Formula & Space group & System & Method & Remark & Result & expt. \\
\hline
gallium-III(100) surface & - & t$_{film}$ = 11.2 Å & DFT (LDA) & - & WF 4.40 eV & Ga (Cmce): work function = 4.2 eV (metallic) \\
Co$_4$AlB & No. 97 & - & PBEsol+SOC & - & average DOS within approximately ±0.4 eV of the Fermi level 1.173 states/eV per atom; highest spin moment of any atom 1.056 μ_B; maximum absolute local orbital moment 0.046 μ_B & - \\
ScNbRuRh & No. 216 & neutral point defect Sc$_{Rh}$, 32-atom cell, chemical potentials of the pure elements & PET-OMat-S (machine-learned potential) & - & ΔE$_f$ 1.53 eV & - \\
cadmium oxide & No. 223 & neutral point defect v$_{Cd}$, 24-atom host supercell & TASK & - & reflectivity R(λ = 589 nm) 2.782 %; index of refraction n for 589 nm light 1.376; k at 589 nm 0.128; index of refraction n for 193 nm light 1.499; k at 193 nm 0.270 & - \\
La$_2$ScAg & No. 99 & - & MS-B86bl & doubtful: it includes the strain energy of another functional's geometry & formation energy -0.12 eV atom⁻¹ & - \\
TaCoNi$_2$(100) surface & No. 119 & t$_{film}$ = 3.6 Å & MS-PBEl & - & calculated VBM–CBM gap 0.00 eV & - \\
actinium oxychloride(100) surface & No. 129 & t$_{film}$ = 10.5 Å & DFT-HSE06 & - & γ$_{surf}$ 0.70 J/m² & - \\
Ti$_4$Nb$_2$Mo(001) surface & No. 2 & t$_{film}$ = 18.1 Å & PET-OMAD-S (machine-learned potential) & - & γ$_{surf}$ 2.00 J/m² & - \\
half-Heusler ThRhSb(110) surface & - & t$_{film}$ = 11.7 Å & DFT-PBEsol & - & γ$_{surf}$ 1.28 J/m² & - \\
ZnNi$_2$Se$_4$ & No. 141 & neutral point defect v$_{Zn}$, 28-atom host supercell & DFT-r2SCAN & - & mean radial displacement of the defect's first coordination shell (positive outward) 0.012 angstrom; maximum host-atom displacement Δr$_{max}$ 0.046 angstrom & - \\
BaNiO2 & - & (100)-oriented film, approximately 14 Å thick, with Se on the outermost O sites & optPBE-vdW & - & average DOS within approximately ±0.2 eV of the Fermi level 0.280 states/eV per atom; DOS spin polarization near E$_F$ 13.22 %; highest spin moment of any atom 0.173 μ_B & - \\
Sn$_3$ZnO$_4$ & No. 6 & - & r²SCAN+rVV10 & - & bulk modulus 32 GPa & - \\